First-principles data

1. barium aluminum tantalate (Ba<sub>2</sub>AlTaO<sub>6</sub>) (space group #225): LDA bulk modulus K 190 GPa
2. intermetallic Lu<sub>2</sub>WMo (space group #99): HSE D(E) averaged from about 0.2 eV below to about 0.2 eV above E<sub>F</sub> 0.526 states/eV per atom, average electron speed at the Fermi level 4.747 10⁵ m/s